According to r2SCAN meta-GGA, LaAgSi2 (space group No. 63) has a volumetric mass density of 6.03 g/cc, a cohesive energy of the solid of 4.51 eV per atom and a density of states at the Fermi energy of 0.231 per eV per atom. At the r2SCAN meta-GGA level, the La27Ir17Au(01-1) surface (space group No. 1) shows a surface energy of 0.76 J/m^2. According to r2SCAN meta-GGA, Y2Ru2Al (space group No. 71) has a volumetric mass density of 6.74 g/cc, an E_hull (compound itself excluded from the hull) of -10 meV/atom, a cohesive energy of the solid of 5.39 eV per atom and a density of states at the Fermi energy of 0.68 per eV per atom. At the the study of a defect (r2SCAN, along one configuration coordinate) level, a Mn-for-Si substitution in 6H-SiC shows a full width at half height of the defect luminescence band at room temperature of 0.40 eV and a defect electron-phonon coupling strength (Huang-Rhys S) of 3.7.